Computed values

| compound | symmetry | theory | remark | result |
|---|---|---|---|---|
| Au2SnSb | R-3m | PET-OMat-S (machine-learned potential) | doubtful: it relaxed to a cell whose proportions differ from the given one's by over 8% | enthalpy of formation -0.09 eV/atom |
| tetragonal BaCdIn3 | No. 119 | PBEsol | - | V/N 28.3 Å3/atom |